formula & symmetry & case & theory & result \\
\hline
BaScZn2 & P4/mmm & (110) surface, 5.0 Å film & r2SCAN meta-GGA & electronic DOS in a window of about ±0.2 eV centered on the Fermi energy 0.880 states/eV per atom \\
hexagonal Zr$_{4}$AuGaN$_{2}$ & P$\bar{6}$m2, hexagonal & - & r2SCAN meta-GGA & electronic DOS in a window of about ±0.2 eV centered on the Fermi energy 0.415 states/eV per atom \\
orthorhombic TbNiAl$_{2}$ (001) surface & Cmcm, orthorhombic & 6.8 Å film & DFT (PBEsol) & electronic DOS in a window of about ±0.2 eV centered on the Fermi energy 2.393 states/eV per atom; electron spin polarization in an energy window around E$_{F}$ -63.00 %; highest spin magnetic moment among all atomic sites 5.818 μ_B \\
monoclinic PdAu$_{4}$In & C2/m, monoclinic & - & r2SCAN+SOC & electronic DOS in a window of about ±0.2 eV centered on the Fermi energy 0.297 states/eV per atom \\
tetragonal Co$_{3}$GaAl$_{2}$ (110) surface & P4/mmm, tetragonal & 6.0 Å film & HSE06 hybrid DFT & electronic DOS in a window of about ±0.2 eV centered on the Fermi energy 0.373 states/eV per atom \\
tetragonal Nb$_{5}$Cr$_{4}$Al (110) surface & P4/mmm, tetragonal & 8.8 Å film & HISS & electronic DOS in a window of about ±0.2 eV centered on the Fermi energy 0.518 states/eV per atom \\
tetragonal Ta$_{8}$Sn (110) surface & I4/mmm, tetragonal & 6.9 Å film & r2SCAN meta-GGA & electronic DOS in a window of about ±0.2 eV centered on the Fermi energy 1.323 states/eV per atom \\
trigonal Zr$_{3}$VIn$_{2}$C$_{2}$ (11$\bar{2}$0) surface & P3m1, trigonal & 4.9 Å film & HSE06 hybrid DFT & electronic DOS in a window of about ±0.2 eV centered on the Fermi energy 0.466 states/eV per atom \\